Computed values

r²SCAN+rVV10 run on bare ruthenium(0001), reaction Ru(tmm)(CO)3 → C7H5O3Ru* + H* (by C-H scission; Ru(tmm)(CO)3 = tricarbonyl(trimethylenemethane)ruthenium) at a full inhibitor layer of N,N-dimethylaniline (bound by PhNMe2 → C8H10N* + ½ H2; 1.9 per nm²), simulation cell cross-section 1.57 nm² (remark: the inhibitors move aside, over an unknown barrier) finished: q_Bader of the reacting Ru atom at the transition state = 0.14 e, q_Bader of the reacting C atom at the transition state = -0.26 e, q_Bader of the reacting H atom at the transition state = -0.04 e